{"compound": "amorphous Si3N4 with 4.3 NH2 and 4.3 NH per nm²", "system": "inhibitor layer of (3-aminopropyl)triethoxysilane (bound by APTES → SiC9H22NO3* + H*, opening a bond of the surface), 1.16 nm² cell, 0.9 molecules per nm²", "method": "r²SCAN+rVV10", "remark": "one patch of a glass that a learned potential made; sensitive to the site; the slab has a lower form; this layer may not form", "mean surface-adsorbate N-Si bond length [Å]": 1.72, "mean Bader charge of the largest adsorbed fragment of a molecule [e]": -0.82, "change in cell dipole moment relative to the uninhibited surface, positive with the positive end outward [e Å]": 0.18}